DFT results

With rVV10, we obtain for a Ru substitutional on Hf in HfS$_3$ (No. 11) (1/8 substitution) a calculated widest gap near the Fermi level of 1.014 eV and a calculated gap between filled and empty levels of 1.014 eV. Experiment gives undoped HfS3 (ZrSe3 type, P21/m) an optical gap of 2.8 eV (optical absorption). With GW (G0W0@r2SCAN), we obtain for a Bi substitutional on Si in post-perovskite MgSiO$_3$ (8.33% Bi doping) a calculated widest gap near the Fermi level of 2.471 eV and a calculated gap between filled and empty levels of 2.033 eV. In experiments on undoped MgSiO3 (enstatite, Pbca), the band gap is 8.8 eV (300 K, normal-incidence specular reflectance). With HISS, we obtain for a Sn substitutional on Al in YAlO$_3$ (No. 62) (1/8 substitution) a calculated widest gap near the Fermi level of 5.376 eV, a calculated gap between filled and empty levels of 1.643 eV, a net spin moment of the cell of 1 μB and a largest spin moment on one atom of 0.262 μB. With HISS, we obtain for Ca$_2$MgSbBi (No. 36) a calculated widest gap near the Fermi level of 1.041 eV and a calculated gap between filled and empty levels of 1.041 eV. Calculations on an Al substitutional on Si in HfGe$_2$Si$_3$N$_8$ (No. 166) (1/6 substitution) with HSE06 yield a calculated widest gap near the Fermi level of 2.159 eV and a calculated gap between filled and empty levels of 0.000 eV. Calculations on a Ti substitutional on Cu in delafossite CuInO$_2$ (No. 166) (1/7 substitution) with HSE06 (remark: doubtful: the moment doesn't fit the electron count, so bands are partly filled on this k-mesh) yield a calculated widest gap near the Fermi level of 0.914 eV, a calculated gap between filled and empty levels of 0.000 eV, a net spin moment of the cell of 2.75 μB and a largest spin moment on one atom of 1.640 μB. Calculations on a Ga substitutional on Ge in K$_3$GeSe$_3$ (No. 12) (1/4 substitution) with r2SCAN50 (remark: doubtful) yield a calculated widest gap near the Fermi level of 2.954 eV, a calculated gap between filled and empty levels of 2.954 eV and a net spin moment of the cell of 1 μB. With PBEsol, we obtain for a neutral La monovacancy in LaAuS$_2$ (No. 57) (cell size N$_{atoms}$ = 32) a calculated widest gap near the Fermi level of 1.132 eV and a calculated gap between filled and empty levels of 0.000 eV.